First-principles data

a search for surface states (r²SCAN) run on monoclinic Al2Te3 (aluminum telluride) [Cc] finished: calculated Eg(surface, semilocal) = 1.38 eV
r²SCAN run on rhombohedral TiSc3As4 [R-3m], (01-18) slab finished: molecular H2 adsorption energy (DFT, r2SCAN) = -0.17 eV
r²SCAN+rVV10 run on orthorhombic SnBa3O [Imma] finished: crystal density = 5.65 g/cm^3, decomposition energy (negative if stable) = -70 meV atom⁻¹, energy of cohesion = 4.27 eV per atom, Fermi-level density of states = 0.02 per eV per atom
r²SCAN run on orthorhombic La2SiO4Te [Pbcm] finished: net spin moment = 0.0 μB/atom
r²SCAN+rVV10 run on rhombohedral AlMg3LiTeSe4 [R-3m] finished: heat of formation = -1.2 eV per atom
r²SCAN run on TlAgSi2O6 [C2/c] finished: crystal density = 6.16 g/cm^3, decomposition energy (negative if stable) = 44 meV atom⁻¹, energy of cohesion = 5.10 eV per atom
the study of doping limits (r²SCAN+rVV10, against HSE06's band edges) run on beta-gallium(III) selenide finished: p-type doping limit above the VBM = -0.08 eV, n-type doping limit (E_CBM − EF) = 0.08 eV, lower of the n-type and p-type doping limits = -0.08 eV
r²SCAN+U run on rhombohedral IrNiNa2O6 [R3] finished: mean atomic volume = 12 Å3/atom